Yb₄H₄BrCl₃ (space group I4mm) by TPSS (remark: doubtful: it includes the strain energy of another functional's geometry) → energy of mixing from YbHCl and YbHBr in the P4/nmm structure 11.05 meV/atom
Yb₂H₂BrCl (space group P4mm) by TPSS (remark: doubtful: it includes the strain energy of another functional's geometry) → energy of mixing from YbHCl and YbHBr in the P4/nmm structure 8.977 meV/atom